Calculated properties

PBE+D3(BJ) predicts that AlB7N8 in #187 (at 3 gigapascals) has a unit-cell parameter a of 2.602 Å, a unit-cell edge length c of 24.98 Å, a ρ of 2.434 g/cm3, an average nearest-neighbour interatomic distance of 1.502 Å, a minimum first-shell coordination distance d_min of N of 1.502 Å and a longest N–neighbour distance in the first coordination sphere of 1.502 Å.

DFT-PBEsol predicts that cadmium gallate in #82 has a VRH shear modulus G of 26.53 GPa, a VRH Young's modulus of 71.65 GPa, a second-order elastic constant C11 of 114.1 GPa, a second-order elastic constant C12 of 81.57 GPa and a second-order elastic constant C13 of 69.81 GPa.